{"formula": "monoclinic CaPb₂Br₅Cl", "sg": "Cm", "xc": "SCAN+rVV10", "remark": "doubtful: it includes the strain energy of another functional's geometry", "formation energy [eV/atom]": -1.63}
{"formula": "monoclinic PbFe₂I₆", "sg": "C2/m", "xc": "B3LYP", "maximum spin magnetic moment on a single atom [Bohr magnetons]": 3.543}